{"compound": "Ca₃SnNb₂O₉", "space_group": "P-3m1", "method": "optB86b-vdW", "average DOS within approximately ±0.4 eV of the Fermi level [states/eV per atom]": 0.268}
{"compound": "Hf₄Fe₄Cu₂Rh₂AlIn₃", "space_group": "Fmm2", "system": "+1% biaxial (001) strain at constant perpendicular cell length", "method": "DFT (r2SCAN)", "average DOS within approximately ±0.4 eV of the Fermi level [states/eV per atom]": 0.668, "spin polarization around the Fermi energy [%]": -11.99}
{"compound": "La₉Ru₂Sn₃", "space_group": "P-3m1", "method": "mBEEF", "average DOS within approximately ±0.4 eV of the Fermi level [states/eV per atom]": 0.798}
{"compound": "Ti₂Ta₃Si₄", "space_group": "P2₁/c", "method": "r²SCAN+SOC", "average DOS within approximately ±0.4 eV of the Fermi level [states/eV per atom]": 0.406}
{"compound": "SnAl₂GeP₄", "space_group": "Fmm2", "method": "DFT (r2SCAN)", "average DOS within approximately ±0.4 eV of the Fermi level [states/eV per atom]": 0.163}
{"compound": "V₁₁Mo", "space_group": "Immm", "method": "HSE12s", "remark": "doubtful: it relaxed to a cell whose proportions differ from the given one's by over 8%", "average DOS within approximately ±0.4 eV of the Fermi level [states/eV per atom]": 0.937}
{"compound": "Sn₉Si₂C", "space_group": "P3m1", "system": "uniaxial [1-100] strain of -1.6%", "method": "optB86b-vdW", "average DOS within approximately ±0.4 eV of the Fermi level [states/eV per atom]": 0.224}
{"compound": "Sr₂TiPtO₆", "space_group": "P4/mcc", "method": "DFT (r2SCAN)", "average DOS within approximately ±0.4 eV of the Fermi level [states/eV per atom]": 0.251, "energy difference ΔE with respect to the I4/m ordered configuration [meV atom⁻¹]": 38.46}
{"compound": "CrPt₂Al", "space_group": "P4/mmm", "method": "AM05", "average DOS within approximately ±0.4 eV of the Fermi level [states/eV per atom]": 0.461, "maximum spin magnetic moment on a single atom [μ_B]": 3.427}
{"compound": "Co₃Pd₂", "space_group": "R-3m", "system": "ferromagnetic", "method": "DFT (r2SCAN)", "average DOS within approximately ±0.4 eV of the Fermi level [states/eV per atom]": 0.913, "spin polarization around the Fermi energy [%]": -68.79, "maximum spin magnetic moment on a single atom [μ_B]": 2.144}
{"compound": "Nb4GaC3", "space_group": "P63/mmc", "method": "TM", "average DOS within approximately ±0.4 eV of the Fermi level [states/eV per atom]": 0.314}
{"compound": "triclinic CuWO₄", "system": "pressurized to 1.5 GPa", "method": "DFT (r2SCAN)", "average DOS within approximately ±0.4 eV of the Fermi level [states/eV per atom]": 0.373}